ωB97X-D3(BJ) gives the reactant complex of the gas-phase ligand exchange TiH(N(CH3)2)2Cl + SiH4 → TiH2(N(CH3)2)2 + SiH3Cl (singlet state) a ΔS with respect to the free reactants at 298 K and 1 bar of -115.4 J/(mol K) and a Hirshfeld charge of the first reactant fragment of 0.02 e.

ωB97X-D3(BJ) gives an intermediate of the gas-phase ligand exchange Ti(N(CH3)2)2Cl2 + Al(CH3)3 → Ti(N(CH3)2)2(CH3)Cl + Al(CH3)2Cl (total spin 0, having both the existing and the new bonds) a ΔS with respect to the free reactants at 298 K and 1 bar of -201.4 J/(mol K) and a Hirshfeld charge of the first reactant fragment of 0.07 e.

ωB97X-D3(BJ) gives the reactant complex of the gas-phase ligand exchange HfCl4 + In(CH3)3 → Hf(CH3)Cl3 + In(CH3)2Cl (singlet) a ΔS with respect to the free reactants at 298 K and 1 bar of -190.7 J/(mol K), a Hf···In separation in the additional bonding contact between the reactants of 2.92 angstrom, a Mayer bond order of the additional Hf–In bond between the two reactants of 0.15, a Hf···C separation in the additional bonding contact between the reactants of 2.72 angstrom, a Mayer bond order of the additional Hf–C bond between the two reactants of 0.31 and a Hirshfeld charge of the first reactant fragment of -0.21 e.

ωB97X-D3(BJ) gives the reactant complex of the gas-phase abstraction Hf(N(CH3)2)3Cp + OH → Hf(CH3NCH2)(N(CH3)2)2Cp + H2O (multiplicity = 2) a ΔS with respect to the free reactants at 298 K and 1 bar of -155.6 J/(mol K), a Hf···O separation in the additional bonding contact between the reactants of 2.00 angstrom, a Mayer bond order of the additional Hf–O bond between the two reactants of 1.12, a Hirshfeld charge of the first reactant fragment of 0.25 e and a sum of atomic spin populations over the first reactant of 1.00.

ωB97X-D3(BJ) predicts that the reactant adduct in the vapor-phase protolysis step In(CH3O)2Cl + CH3OH → In(CH3O)3 + HCl (singlet state) has a ΔS with respect to the free reactants at 298 K and 1 bar of -154.8 J/(mol K) and a Hirshfeld charge of the first reactant fragment of -0.20 e.

ωB97X-D3(BJ) predicts that the product complex of the gas-phase protolysis WH2Cp2 + PH3 → WH2(PH2)Cp + CpH (singlet state) has a ΔS with respect to the free reactants at 298 K and 1 bar of -152.3 J/(mol K) and a Hirshfeld charge of the first reactant fragment of 0.14 e.

ωB97X-D3(BJ) predicts that the product complex of the gas-phase ligand exchange BH(CH3)2 + AlH3 → BH2CH3 + AlH2(CH3) (singlet) has a ΔS with respect to the free reactants at 298 K and 1 bar of -150.3 J/(mol K), a B···Al separation in the additional bonding contact between the reactants of 2.19 angstrom, a Mayer bond order of the additional B–Al bond between the two reactants of 0.36, a B···H separation in the additional bonding contact between the reactants of 1.30 angstrom, a Mayer bond order of the additional B–H bond between the two reactants of 0.51 and a H···Al separation in the additional bonding contact between the reactants of 1.74 angstrom.

ωB97X-D3(BJ) predicts that the product complex of the gas-phase ligand exchange Ti(N(CH3)2)2Cl2 + AlCl3 → Ti(N(CH3)2)Cl3 + Al(N(CH3)2)Cl2 (singlet state) has a ΔS with respect to the free reactants at 298 K and 1 bar of -204.9 J/(mol K) and a Hirshfeld charge of the first reactant fragment of 0.15 e.

ωB97X-D3(BJ) predicts that the reactant adduct in the vapor-phase protolysis step Hf(OH)3I + H2O → Hf(OH)4 + HI (singlet state) has a ΔS with respect to the free reactants at 298 K and 1 bar of -141.4 J/(mol K) and a Hirshfeld charge of the first reactant fragment of -0.18 e.

ωB97X-D3(BJ) gives the reactant adduct in the vapor-phase protolysis step Sn(NH2)Cl3 + NH3 → Sn(NH2)2Cl2 + HCl (singlet state) a ΔS with respect to the free reactants at 298 K and 1 bar of -144.7 J/(mol K) and a Hirshfeld charge of the first reactant fragment of -0.25 e.

ωB97X-D3(BJ) predicts that the pre-reactive complex of the abstraction WOF4 + SiCl3 → WOF3 + SiCl3F in the gas phase (multiplicity = 2) has a ΔS with respect to the free reactants at 298 K and 1 bar of -149.2 J/(mol K), a W···Cl separation in the additional bonding contact between the reactants of 2.91 angstrom, a Mayer bond order of the additional W–Cl bond between the two reactants of 0.21, a Hirshfeld charge of the first reactant fragment of -0.13 e and a sum of atomic spin populations over the first reactant of 0.02.

ωB97X-D3(BJ) gives the product complex of the gas-phase abstraction Si(OCH3)4 + F → Si(OCH2)(OCH3)3 + HF (doublet) a ΔS with respect to the free reactants at 298 K and 1 bar of -94.9 J/(mol K), a Hirshfeld charge of the first reactant fragment of 0.27 e and a sum of atomic spin populations over the first reactant of 1.00.

ωB97X-D3(BJ) predicts that the pre-reaction complex of the gas-phase protonolysis MoO2F2 + (CH3)3CNH2 → MoO2((CH3)3CNH)F + HF (singlet state) has a ΔS with respect to the free reactants at 298 K and 1 bar of -175.5 J/(mol K) and a Hirshfeld charge of the first reactant fragment of -0.28 e.

ωB97X-D3(BJ) predicts that an intermediate complex in the ligand exchange Ti(CH3)Cl3 + Al(C2H5)3 → Ti(C2H5)(CH3)Cl2 + Al(C2H5)2Cl in the gas phase (total spin 0, having both the existing and the new bonds) has a ΔS with respect to the free reactants at 298 K and 1 bar of -204.3 J/(mol K), a Ti···Al separation in the additional bonding contact between the reactants of 2.64 angstrom, a Mayer bond order of the additional Ti–Al bond between the two reactants of 0.21, a Ti···C separation in the additional bonding contact between the reactants of 2.62 angstrom, a Mayer bond order of the additional Ti–C bond between the two reactants of 0.33 and a Hirshfeld charge of the first reactant fragment of -0.12 e.

ωB97X-D3(BJ) predicts that the reactant complex of the gas-phase protolysis Cu(dmap)2 + HN(CH3)2 → Cu(N(CH3)2)(dmap) + Hdmap (doublet; Hdmap: 1-dimethylamino-2-propanol, dmap: 1-dimethylamino-2-propoxide) has a ΔS with respect to the free reactants at 298 K and 1 bar of -169.6 J/(mol K), a Hirshfeld charge of the first reactant fragment of -0.10 e and a sum of atomic spin populations over the first reactant of 0.98.

ωB97X-D3(BJ) predicts that the complex of WH4Cl with SiH3Cl formed when WH3Cl2 and SiH4 exchange ligands in the gas phase (multiplicity = 2) has a ΔS with respect to the free reactants at 298 K and 1 bar of -149.9 J/(mol K), a W···Si separation in the additional bonding contact between the reactants of 2.61 angstrom, a Mayer bond order of the additional W–Si bond between the two reactants of 0.59, a W···H separation in the additional bonding contact between the reactants of 1.74 angstrom, a Mayer bond order of the additional W–H bond between the two reactants of 0.57 and a d(H–Si) of the shorter extra bond linking the two reactants of 1.85 angstrom.

ωB97X-D3(BJ) gives the product complex of the gas-phase ligand exchange RhH2Cl + SiH4 → RhH3 + SiH3Cl (singlet) a ΔS with respect to the free reactants at 298 K and 1 bar of -150.1 J/(mol K), a Rh···Si separation in the additional bonding contact between the reactants of 2.27 angstrom, a Mayer bond order of the additional Rh–Si bond between the two reactants of 0.73, a Rh···H separation in the additional bonding contact between the reactants of 1.89 angstrom, a Mayer bond order of the additional Rh–H bond between the two reactants of 0.26 and a Hirshfeld charge of the first reactant fragment of -0.10 e.

ωB97X-D3(BJ) gives the reactant complex of the gas-phase reaction Ru(dmpd)2 + C6H5OH → Ru(OC6H5)(dmpd) + Hdmpd (singlet; second reactant: a molecular model of a phenolic hydroxyl; surface modeled: an oxidised carbon mask, or a resist; Hdmpd: 2,4-dimethyl-1,3-pentadiene, dmpd: 2,4-dimethylpentadienyl) a ΔS with respect to the free reactants at 298 K and 1 bar of -165.3 J/(mol K) and a Hirshfeld charge of the first reactant fragment of 0.07 e.

ωB97X-D3(BJ) predicts that the pre-reaction complex of the gas-phase ligand exchange TaH3Cl2 + BH3 → TaH4Cl + BH2Cl (singlet state) has a ΔS with respect to the free reactants at 298 K and 1 bar of -162.6 J/(mol K), a Ta···B separation in the additional bonding contact between the reactants of 2.20 angstrom, a Mayer bond order of the additional Ta–B bond between the two reactants of 0.65, a Ta···H separation in the additional bonding contact between the reactants of 2.01 angstrom, a Mayer bond order of the additional Ta–H bond between the two reactants of 0.31 and a H···B separation in the additional bonding contact between the reactants of 1.27 angstrom.

ωB97X-D3(BJ) gives the prereaction complex for the insertion MoCl5(g) + GeH2(g) → Mo(GeH2Cl)Cl4(g) (multiplicity = 2) a ΔS with respect to the free reactants at 298 K and 1 bar of -156.6 J/(mol K), a Mo···H separation in the additional bonding contact between the reactants of 1.78 angstrom, a Mayer bond order of the additional Mo–H bond between the two reactants of 0.58, a Hirshfeld charge of the first reactant fragment of -0.06 e and a sum of atomic spin populations over the first reactant of 1.02.

ωB97X-D3(BJ) gives the reactant complex of the gas-phase abstraction Si(CH3)3(N(CH3)2) + Cl → Si(CH3)3(N(CH2)(CH3)) + HCl (multiplicity = 2) a ΔS with respect to the free reactants at 298 K and 1 bar of -125.6 J/(mol K), a N···Cl separation in the additional bonding contact between the reactants of 2.40 angstrom, a Mayer bond order of the additional N–Cl bond between the two reactants of 0.42, a Hirshfeld charge of the first reactant fragment of 0.28 e and a sum of atomic spin populations over the first reactant of 0.48.

ωB97X-D3(BJ) predicts that the complex of Hf(C2H5)2Cl2 with Zn(C2H5)Cl formed when Hf(C2H5)Cl3 and Zn(C2H5)2 exchange ligands in the gas phase (singlet state) has a ΔS with respect to the free reactants at 298 K and 1 bar of -175.6 J/(mol K), a Cl···Zn separation in the additional bonding contact between the reactants of 2.33 angstrom, a Mayer bond order of the additional Cl–Zn bond between the two reactants of 0.54 and a Hirshfeld charge of the first reactant fragment of -0.11 e.

ωB97X-D3(BJ) predicts that the reactant complex of the gas-phase protolysis Ti(CH3CH(CH3)O)4 + HCl → Ti(CH3CH(CH3)O)3Cl + CH3CH(CH3)OH (singlet state) has a ΔS with respect to the free reactants at 298 K and 1 bar of -143.0 J/(mol K) and a Hirshfeld charge of the first reactant fragment of 0.10 e.

ωB97X-D3(BJ) predicts that an intermediate complex in the ligand exchange PtF6 + SiH2I2 → PtF5I + SiH2FI in the gas phase (triplet, whose only reacting bonds are the old Pt-F and the new Si-F) has a ΔS with respect to the free reactants at 298 K and 1 bar of -135.6 J/(mol K), a d(F–I) of the shorter extra bond linking the two reactants of 2.44 angstrom, a MBO(F–I) for the shorter additional inter-reactant bond of 0.31, a F–I bond length for the longer additional bond between the two reactants of 2.45 angstrom, a bond order (Mayer) of the longer extra fluorine–iodine bond joining the two reactants of 0.30 and a F···Si separation in the additional bonding contact between the reactants of 2.58 angstrom.